crystal; space group; case; functional; remark; formation energy relative to that of Rh's most stable site (extreme Ti-rich limit, where a native defect costs no energy) [eV]; formation energy relative to that of Rh's most stable site (extreme Si-rich limit, where a native defect costs no energy) [eV]; formation energy relative to that of Rh's most stable site (chemical potentials midway between their two extremes) [eV]
TiSi2; Fddd; Rh on Si's site, with a the shortest axis and c the longest; RPBE; not checked against measurements; 0.00; 4.53; 2.00